1. α-cristobalite SiO2(101) with a single-silanol density of 4.9 nm⁻², band of the bend of OH bonded to Hf and Si (mixed with the Si-O stretch of OH bonded to Si; bend of OH bonded to Si; the higher in wavenumber of 2 such; 2 modes per cell) at the reacting site before the step Hf-O-H* + TiCl4 → Hf-O-TiCl3* + HCl (earlier: HfCl4 binds at O-H and loses Cl as HCl, then H2O replaces the grafted group's Cl with OH, releasing HCl (three times)), 1.6 nm² per periodic cell: rev-vdW-DF2 (remark: such values missed their lab check in r2SCAN+rVV10) harmonic freq. (intensity-weighted avg.) 980 cm⁻¹